Calculated properties

| Crystal | Symmetry | Case | Theory | Remark | Result |
|---|---|---|---|---|---|
| Cu1 Hg1 Ti2 | P4/nmm | - | r2SCAN | - | bulk modulus 123 GPa |
| TaRh6Zn5 | Cmmm | - | r2SCAN | - | volume 13.7 Å³ per atom |
| Bi1 K1 O3 | P-31c | - | r2SCAN | - | energy of formation -1.28 eV per atom |
| ZnRe2N4 | Pnnm | - | HSE06 | - | theoretical least direct gap 2.61 eV; theoretical band gap with spin-orbit coupling 1.00 eV |
| Al1 Li1 Nd4 O8 | Cmmm | - | GW (G₀W₀@r2SCAN) | 4f levels left out | theoretical band gap 4.49 eV |
| As1 Ge1 Nb1 | Pnma | - | r2SCAN | - | net moment 0.00 μB per atom |
| Li4 O5 U1 | I4/m | - | r2SCAN | - | theoretical band gap 2.36 eV |
| Ga16 Sb1 Y7 | P6/mmm | dilute limit of Sb doping | r2SCAN | - | heat of solution of the dopant -0.32 eV; heat of solution of the dopant at saturation 0.99 eV; change of volume by one atom of the dopant 8.4 Å³; binding energy of the dopant with a vacancy 1.18 eV |
| Mn1 Ni4 Th1 | Cmmm | - | r2SCAN | - | density 9.97 g/cm³; energy above competing phases -16 meV/atom; cohesive energy 4.98 eV/atom; states at Fermi level 0.48 per eV per atom |
| Al12 O17 | P63/mmc | - | r2SCAN | - | density 3.20 g/cm³; energy above competing phases 128 meV/atom; cohesive energy 6.26 eV/atom |
| Ru2 Sc1 Si2 | I4/mmm | - | r2SCAN+rVV10 | - | volume 15.6 Å³ per atom |
| AgGaSi3H2Br2Cl | C2/m | - | HSE06 | - | theoretical least direct gap 2.21 eV |